Q: What does PET-MAD-S 1.6 (machine-learned potential) give for WMo3Se2Te6 (Pm) (remark: doubtful: it includes the strain energy of another functional's geometry)?
A: The formation energy is -0.34 eV per atom.

Q: What does rev-vdW-DF2 give for PtPdSe2S2 (Pc)?
A: The formation energy is -0.30 eV per atom.

Task: estimate the DFT (PBE) result for ZrMo<sub>2</sub>S<sub>6</sub> (Cm) (remark: doubtful: it includes the strain energy of another functional's geometry).
Answer: formation energy -0.94 eV per atom

Q: What does r2SCAN meta-GGA give for LiBiO<sub>3</sub> (R-3c) (remark: doubtful: it includes the strain energy of another functional's geometry)?
A: The formation energy is -1.34 eV per atom.

Q: What does DFT (PBEsol) give for MnCoNi<sub>2</sub> (Pmmm) (remark: not the ground state; doubtful)?
A: The formation energy is 0.09 eV per atom.

Task: estimate the PBE+D3(BJ) result for BiSbSeTe<sub>2</sub> (Pm).
Answer: formation energy -0.22 eV per atom

Task: estimate the PET-MAD-S 1.6 (machine-learned potential) result for ordered Ga<sub>0.25</sub>Al<sub>0.75</sub>Sb<sub>0.5</sub>As<sub>0.5</sub> (Pm).
Answer: formation energy -0.38 eV per atom

Q: What does DFT (PBEsol) give for VWCN (R3m)?
A: The formation energy is -0.44 eV per atom.

Q: What does DFT (PBE) give for Ga<sub>3</sub>As<sub>2</sub>Bi (I-4m2)?
A: The formation energy is -0.17 eV per atom.

Task: estimate the MACE-MPA-0 (machine-learned potential) result for MgCd2ZnO4 (P3m1).
Answer: formation energy -1.61 eV per atom

Q: What does SCAN give for ordered Sn<sub>0.25</sub>Ge<sub>0.125</sub>Si<sub>0.625</sub> (P1) (remark: doubtful: it includes the strain energy of another functional's geometry)?
A: The formation energy is 0.14 eV per atom.

Task: estimate the PET-OMAD-S (machine-learned potential) result for TiNbC (P3m1).
Answer: formation energy -0.64 eV per atom